Formula  Case  Method  Remark  O 1s core-level shift relative to the same atom in the defect-free structure [eV]  Initial-state O 1s binding energy shift relative to the same atom in the defect-free structure [eV]  Final-state component of the O 1s CLS vs. the same atom in the defect-free cell [eV]
Al-doped HfO2/SiO2/Si(001)  O atom (bonded to 2 Si at 1.60 to 1.67 Å with an angle of 137°; 3.2 Å from the defect's centre; 1.0 Å into the amorphous SiO2 from the Si/SiO2 interface at the channel's lower face) at a Si dangling bond (backed by three Si) (charge -1; 0.4 Å into the Si from the Si/SiO2 interface at the channel's lower face) in a stack  PBEsol ΔSCF on HSE06 geometries  atoms' shifts narrowly missed their lab check; one small model of the interface  -0.43  -0.40  -0.03